rev-vdW-DF2//r²SCAN+rVV10 run on TiN(100) (clean surface), WF6 adsorbed, 1.16 nm² cell (remark: not checked against measurements) finished: adsorption energy of the intact molecule, negative when bound = -2.94 eV
r²SCAN on HSE06 geometries run on diamond cubic Si (Fd-3m), Au on Si's site next to N on Si's site, charge +1, spin 1/2, about C1 symmetry, nucleus: Si with 4 Si at 2.35 to 2.36 Å, 7.84 Å from the atom with the most spin (remark: the isotropic part lacks core polarization) finished: ²⁹Si a_iso = -18.5 MHz, ²⁹Si anisotropic hyperfine parameter b (with A∥ = a + 2b) = -4.27 MHz